Calculated properties

With HSE06, we obtain for the (110) surface of intermetallic Pt$_3$Pd$_2$ (I4/mmm) (3.9 Å film) an electronic DOS in a window of about ±0.2 eV centered on the Fermi energy of 1.129 states/eV per atom.

Calculations on the silver aluminum gallium sulfide Ag$_4$AlGa$_3$S$_8$ (C2) with rMS-RPBEl yield an electron band mass of 0.19 m_0.

With vdW-DF3-opt1, we obtain for a (010) film of RhCu5 (about 7 Å thick) an electronic DOS in a window of about ±0.2 eV centered on the Fermi energy of 0.557 states/eV per atom.

Calculations on neutral Pt$_{\mathrm{Mg}}$ (next to 7 Pt and 1 Rh) in intermetallic Mg$_3$RhPt$_2$ (P$\bar{3}$m1) (48-atom cell, from the pure elements) with OFR2 (remark: doubtful: it includes the strain energy of another functional's geometry) yield a ΔE$_f$ of 1.83 eV.

With PBEsol, we obtain for neutral Vac$_{\mathrm{Bi}}$ in iron bismuth oxide FeBiO$_4$ (I4$_1$md) (36-atom cell, from the pure elements) (remark: doubtful: two programs disagree under PBEsol) a ΔE$_f$ of 5.69 eV.

With TM, we obtain for BaCoS2O8 (C2/m) a highest spin magnetic moment among all atomic sites of 2.696 μB and a median energy of optical excitations of 11.38 eV.

Calculations on neutral Cu$_{\mathrm{i}}$ in In$_8$P$_7$Sb (R3m) (48-atom cell) with HSE06 yield a calculated energy separation between the highest filled and lowest empty states of 0.000 eV.

With PBEsol, we obtain for neutral Vac$_{\mathrm{Pt}}$ (site 4 of 5) in intermetallic HfMn$_3$Pt$_{12}$ (P4/mmm) (32-atom cell) an electronic DOS in a window of about ±0.4 eV centered on the Fermi energy of 0.709 states/eV per atom, a spin polarisation near the Fermi level of 31.05 %, a total spin magnetic moment of the cell of 24.92 μB and a highest spin magnetic moment among all atomic sites of 3.855 μB.

Calculations on neutral Sc$_{\mathrm{Br}}$ in francium scandium thallium bromide Fr$_2$ScTlBr$_6$ (Fm$\bar{3}$m) (30-atom cell) with RS-DDH yield a calculated largest eigenvalue gap in the neighborhood of the Fermi level of 2.170 eV, a calculated energy separation between the highest filled and lowest empty states of 1.719 eV, a total spin magnetic moment of the cell of 4 μB and a highest spin magnetic moment among all atomic sites of 1.093 μB.

With PBEsol, we obtain for neutral Vac$_{\mathrm{N}}$ (4-fold site) in Li$_4$Sr$_3$Ge$_2$N$_6$ (C2/m) (45-atom cell) (remark: doubtful: the result may have an error that comes from the set-up or the analysis) a highest spin magnetic moment among all atomic sites of 0.046 μB.

Calculations on a neutral Cu interstitial in Rb4Fe2S5 (P-1) (44-atom cell) with HSE06 (remark: not the ground state) yield an electronic DOS in a window of about ±0.4 eV centered on the Fermi energy of 0.146 states/eV per atom, a spin polarisation near the Fermi level of 47.89 %, a total spin magnetic moment of the cell of 29.01 μB and a highest spin magnetic moment among all atomic sites of 3.616 μB.

Calculations on the (110) surface of intermetallic WCrFeAl (F$\bar{4}$3m) (8.3 Å film) with PET-OMat-S (machine-learned potential) yield a γ$_{surf}$ of 2.32 J/m².